DFT results

compound & system & theory & remark & Bader charge of Mo (ground state) [e] & Bader charge of Mo (with the core hole, counting its charge) [e] \\
\hline
clean Mo(110) & surface Mo atom (bonded to 10 Mo, and to F and C of the adsorbate; level with the adsorbate-free surface's top heavy atom; one of 2 alike) beside intact adsorbed CF2, 0.89 nm⁻² coverage & r2SCAN on r2SCAN+rVV10 geometries & at best metastable, as a reacted form is lower & 0.20 & -0.23 \\